DFT results

monoclinic NbAsP (C2/m), (100) surface, film thickness 4.0 Å / LDA (remark: doubtful: it includes the strain energy of another functional's geometry) / specific surface energy: 1.66 J/m^2
monoclinic Sc₂InN₃ (C2/m), (100) surface, film thickness 9.5 Å / LDA / specific surface energy: 2.45 J/m^2